Calculated properties

B3LYP-D4/C-PCM run on intermediate in the aqueous oxidation of the Si-Ge bond of Si(OH)3-Ge(SiH3)3 (a cluster model of SiGe) by peracetic acid, 3 further explicit waters, etchant at 1 mol/L, multistep oxidation; at this point: adduct finished: d(Si–Ge) for the bond to the leaving group = 2.429 Å
B3LYP-D4/C-PCM run on aqueous-phase intermediate of Si-Ge bond breaking in cluster Si(GeH3)(SiH3)(OH)-GeH3 (SiGe model) by H2O, 3 further explicit waters, in pure water, direct path with no adduct; at this point: with the bond broken and a new group on the center finished: d(Si–Ge) for the bond to the leaving group = 4.380 Å
B3LYP-D4/C-PCM run on second transition state (TS2) of Si–Ge bond oxidation by the HO2⁻ anion in water, Si(GeH3)(OH)2–GeH3 SiGe model cluster, no further explicit waters, etchant at 1 mol/L, multistep oxidation; at this point: Ge-O forms, Si-Ge breaks, O-O breaks and H transfer finished: d(Si–Ge) for the bond to the leaving group = 2.533 Å, magnitude of the imaginary frequency ν‡ = 446 cm⁻¹
B3LYP-D4/C-PCM run on first transition state in the aqueous oxidation of the Si-Ge bond of Si(GeH3)2(OH)-GeH3 (a cluster model of SiGe) by H2O2 with F⁻, 3 further explicit waters, etchant at 1 mol/L, its parts already together, multistep oxidation; at this point: Si-O forms and H transfer finished: d(Si–Ge) for the bond to the leaving group = 2.400 Å, magnitude of the imaginary frequency ν‡ = 123 cm⁻¹, forming Si–O bond distance = 2.284 Å, attack angle relative to the bond to the leaving group = 85 degrees
B3LYP-D4/C-PCM run on TS1 for aqueous HO2⁻ oxidation of the Si-Ge bond in the SiGe cluster SiH2(GeH3)-GeH3, 4 further explicit waters, etchant at 1 mol/L, multistep oxidation; at this point: Si-O forms finished: d(Si–Ge) for the bond to the leaving group = 2.386 Å, magnitude of the imaginary frequency ν‡ = 67 cm⁻¹, forming Si–O bond distance = 2.311 Å, attack angle relative to the bond to the leaving group = 84 degrees
B3LYP-D4/C-PCM run on second intermediate in the aqueous cleavage of the Si-Ge bond of Si(OH)3-GeH3 (a cluster model of SiGe) by F⁻ with NH4⁺, 3 further explicit waters, etchant at 1 mol/L, its parts already together, associative path; at this point: with the bond broken and a new group on the center finished: d(Si–Ge) for the bond to the leaving group = 4.314 Å, d(Si–F) of the new bond = 1.612 Å, angle between the newly bound group and the leaving group at the reaction center = 124 degrees
B3LYP-D4/C-PCM run on first transition state in the aqueous oxidation of the Si-Ge bond of Si(OH)3-GeH3 (a cluster model of SiGe) by peracetic acid with HF, 3 further explicit waters, etchant at 1 mol/L, its parts already together, multistep oxidation; at this point: Si-O forms and H transfer finished: d(Si–Ge) for the bond to the leaving group = 2.386 Å, magnitude of the imaginary frequency ν‡ = 148 cm⁻¹, forming Si–O bond distance = 2.220 Å, attack angle relative to the bond to the leaving group = 85 degrees
B3LYP-D4/C-PCM run on the third transition state in the aqueous cleavage of the Si-Ge bond of SiH2(GeH3)-GeH3 (a cluster model of SiGe) by HF, 4 further explicit waters, etchant at 1 mol/L, associative path; at this point: H transfer finished: d(Si–Ge) for the bond to the leaving group = 3.566 Å, magnitude of the imaginary frequency ν‡ = 852 cm⁻¹